| Compound | Case | Functional | Remark | Result |
|---|---|---|---|---|
| Ir(acac)(CO)2 adsorbed on Si-terminated IrSi(011) (axes b < a < c) | acac: acetylacetonate | rev-vdW-DF2 | - | longest C-O bond length within the adsorbate 1.34 Å; Ir-O bond length within the adsorbate 2.13 Å; longest Ir-C bond length within the adsorbate 2.01 Å |
| AlH2(acac) adsorbed on Ni(111) | acac: acetylacetonate | rev-vdW-DF2 | a bond is so stretched that an adsorbate may be little more than its pieces; a pose with a barely broken bond is lower; some starts fell apart, so it may be short-lived | longest C-O bond length within the adsorbate 1.39 Å; Al-H bond length within the adsorbate 1.80 Å |
| Mo(CH2CHCH2)Cp(CO)2 adsorbed on Mo(110) precovered with 11.4 H per nm² | surface cell area 1.75 nm² | rev-vdW-DF2 | an adsorbed state may be short-lived | longest C-O bond length within the adsorbate 1.36 Å |
| Ta(CO)4 adsorbed on Si-terminated TaSi2(10-12) | - | rev-vdW-DF2 | the surface itself rearranges | longest C-O bond length within the adsorbate 1.36 Å |
| SiHOC(CH3)(CHC(CH3)(O)) on CoSi2(110), mixed Co/Si termination | - | rev-vdW-DF2 | - | longest C-O bond length within the adsorbate 1.50 Å; O-Si bond length within the adsorbate 1.76 Å; Si-H bond length within the adsorbate 1.50 Å |
| Zn(C2H5)(acac) adsorbate on Co(0001) | acac: acetylacetonate | rev-vdW-DF2 | a bond is so stretched that an adsorbate may be little more than its pieces; some starts fell apart, so it may be short-lived | longest C-O bond length within the adsorbate 1.36 Å; C-H bond length within the adsorbate 1.15 Å |
| Ir(CH3C(O)CC(CH3)O)(C2H4)2* on Ir(111) | - | rev-vdW-DF2 | some starts fell apart, so it may be short-lived | longest C-O bond length within the adsorbate 1.43 Å |